At the DFT (r2SCAN) level, HfSi2O6 [C2/c] shows an RMS atomic displacement (O, a axis, 298 K) of 0.082 Å, an rms displacement of O along the b axis at 298 K of 0.096 Å and a r.m.s. amplitude of thermal vibration of O along the c-axis at T = 298 K of 0.087 Å.